crystal, symmetry, case, theory, remark, result
(100)-oriented Rb2MgCl2Br2 surface, I4/mmm, 5.0 Å film, vdW-DF-cx, -, electron affinity (EA) 1.25 eV
Ta2NbSiC4, P3m1, -, SOGGA, -, density of states N(E) averaged over approximately EF ± 0.2 eV 0.467 states/eV per atom
Co, -, "(0001) thin film, about 15 Å thick, with Ni for the outermost Co", PBEsol, -, density of states N(E) averaged over approximately EF ± 0.2 eV 0.971 states/eV per atom; spin polarization near the Fermi level -67.92 %; largest atomic spin magnetic moment 1.826 μB
Mn3Fe9CoNi2, Cm, -, MEAM (force field), -, atomic volume 11.7 Å³/atom
CrRu3, Imm2, "(100) surface, 8.0 Å film", HSE06, doubtful: it includes the strain energy of another functional's geometry, surface formation energy 3.14 J/m2
InB3P2As2, Amm2, "Se substituting for As, 1 in 18", r2SCAN, -, density of states N(E) averaged over approximately EF ± 0.4 eV 0.115 states/eV per atom
L12 Au3Cu, -, "Hg replacing Au, 4.17% Hg", r2SCAN, -, "length of lattice vector a 4.021 Å; doped-site bond distance d_avg, averaged over the 12 nearest neighbours 2.870 Å; change in average atomic volume 0.773 %"
delafossite YCuO2, R-3m, "Rh substituting for Cu, 14.3% Rh", HSE06, "doubtful: differences from other cells or methods may come from unequal k-meshes, smearings or other settings", largest atomic spin magnetic moment 1.414 μB
Sr2Sc2CuAgTe6, Amm2, -, HSE06, -, E_f -1.31 eV atom⁻¹
TeSe2, -, "Ta replacing Te in a sheet, 1 in 16", HSE06, doubtful, substitution energy E_sub -2.84 eV
TeO3, C2/m, "2D sheet, 3 layers", N12-SX, -, electron affinity (EA) 6.13 eV
TiTaNb6, Amm2, -, OFR2, -, density of states N(E) averaged over approximately EF ± 0.4 eV 1.443 states/eV per atom
Pd2ZnIn2, -, "(100) film, about 10 Å thick (on the ordered crystal's own axes)", r2SCAN, -, density of states N(E) averaged over approximately EF ± 0.2 eV 0.415 states/eV per atom
LaNiO3, Imma, "neutral La-site vacancy, 40-atom cell, from the pure elements", HSE06, doubtful: it includes the strain energy of another functional's geometry, defect formation enthalpy ΔHf 12.88 eV
(010)-oriented MgCd2Zn2S5 surface, Cm, 7.9 Å film, GAM, -, electron affinity (EA) 3.69 eV
Y3AlO6, R-3, "neutral Al-site vacancy (site 1 of 2), 40-atom cell", PBEsol, -, computed widest band gap in the vicinity of the Fermi level 4.772 eV; computed ε(lowest unoccupied) − ε(highest occupied) 0.000 eV
OsO2Cl2, I4/mmm, "sheet, 1 layer", HISS, doubtful, largest atomic spin magnetic moment 0.535 μB
Ba2CaAl2P4, C2/m, -, r2SCAN, -, average electron effective mass 0.35 m_0
(100)-oriented BaZnOS surface, Pca21, 9.4 Å film, HSEsol, -, valence band maximum below the vacuum level 5.00 eV
(10-10)-oriented CrPdP surface, P-62m, 16.4 Å film, SevenNet-0 (machine-learned potential), -, surface formation energy 0.95 J/m2
4Hb-TaS2, -, "Gd replacing Ta (site 2 of 2), 6.25% Gd", HSE06+D3(BJ), "doubtful: the cells may be in different spin or electronic states, so their differences needn't come from the stated change", density of states N(E) averaged over approximately EF ± 0.4 eV 0.310 states/eV per atom; spin polarization near the Fermi level 12.05 %; total magnetic moment per cell 5.835 μB
Zr8SnSi3Ge4, Cm, -, r2SCAN, -, avg. distance from Si to its 9 NNs 2.765 Å; avg. distance from Sn to its 9 NNs 2.885 Å
(11-20)-oriented Na3LaCl6 surface, R-3, 7.0 Å film, HISS, -, electron affinity (EA) 1.62 eV
Y2Pd6P3, P31m, "Ta replacing Y, 1 in 6", r2SCAN, -, substitution energy E_sub 3.68 eV